{"compound": "AuNb4P2S20", "space_group": "C2/c", "system": "197Au Mössbauer spectrum", "method": "r2SCAN+rVV10", "quadrupole splitting (QS) at the Au site [mm/s]": -5.59, "Vzz at the Au nucleus [×10²¹ V/m²]": -51.6, "asymmetry parameter of the electric field gradient at Au": 0.36}
{"compound": "In0.3125Al0.6875N/In0.0625Ga0.9375N on GaN(10−10)", "method": "HSE06 + spin-orbit coupling", "remark": "this method failed a lab check: barrier for holes", "valence-band offset (In₀.₃₁₂₅Al₀.₆₈₇₅N minus In₀.₀₆₂₅Ga₀.₉₃₇₅N) [eV]": -0.266}
{"compound": "monoclinic Hg₇Ag₂P₈I₆", "space_group": "C2/m", "method": "r2SCAN+rVV10 shifted to the HSE06 gap", "direct absorption coefficient at 589 nm [per μm]": 8.2}
{"compound": "monoclinic Zn₄Pt₂Pd₅", "space_group": "C2/m", "method": "r2SCAN meta-GGA", "Vzz at the Pt nucleus [×10²¹ V/m²]": -7.85, "asymmetry parameter of the electric field gradient at Pt": 0.22}
{"compound": "rhombohedral AuCu₈Se₆", "space_group": "R-3", "system": "Au-197 Mossbauer data", "method": "r2SCAN meta-GGA", "quadrupole splitting (QS) at the Au site [mm/s]": -0.08, "Vzz at the Au nucleus [×10²¹ V/m²]": -0.72, "asymmetry parameter of the electric field gradient at Au": 0.00}
{"compound": "Y3MnInS7", "space_group": "P63", "method": "r2SCAN meta-GGA", "MFA critical temperature Tc [K]": 285, "asymptotic Curie temperature [K]": -294, "spin wave (SW) bandwidth WSW [meV]": 29, "maximum magnon velocity [km/s]": 14, "minimum spin-wave velocity [km/s]": 0.74}
{"compound": "tetragonal ZnPdLa₄", "space_group": "P4/mcc", "method": "r2SCAN meta-GGA", "Vzz at the Zn nucleus [×10²¹ V/m²]": 1.20, "asymmetry parameter of the electric field gradient at Zn": 0.00, "Zn quadrupolar coupling magnitude [MHz]": 3.54, "maximum zinc nuclear quadrupole resonance (NQR) frequency [MHz]": 1.06}
{"compound": "rhombohedral Al₇Au₃Dy", "space_group": "R-3c", "method": "r2SCAN meta-GGA", "Vzz at the Au nucleus [×10²¹ V/m²]": -6.04, "asymmetry parameter of the electric field gradient at Au": 0.86, "Au quadrupolar coupling magnitude [MHz]": 79.9, "maximum gold nuclear quadrupole resonance (NQR) frequency [MHz]": 44.6}